At the DFT (r2SCAN) level, a (010)-oriented surface of Mg$_5$Rh$_6$Te [#65] (13.1 Å film) shows a calculated band gap of 0.00 eV. At the HSEsol level, a sheet of Ta$_2$CrS$_6$ [#12] (2 layers) shows a calculated band gap of 0.00 eV. At the hybrid DFT (HSE06) level, a (10$\bar{1}$0)-oriented surface of CaAu$_2$AgZn$_2$ [#164] (7.7 Å film) shows a calculated band gap of 0.00 eV. At the DFT (PBEsol) level, Ca$_3$MgLa$_2$Pt$_4$ [#21] shows a calculated band gap of 0.00 eV. At the DFT (LDA) level, Sc4ZrRu5 [P4/mmm] shows a calculated band gap of 0.00 eV. At the HISS+SOC level, the (11-20) surface of LaIrAl2 [R3m] (10.9 Å film) shows a calculated band gap of 0.00 eV. According to hybrid DFT (HSE06), Hg$_2$Mg$_3$STe$_4$ [#8] has a calculated band gap of 0.44 eV. According to HSE12s, a (010) film of La$_5$FeAg$_2$ (about 12 Å thick (on the ordered crystal's own axes), with Ce for the outermost La) has a calculated band gap of 0.00 eV.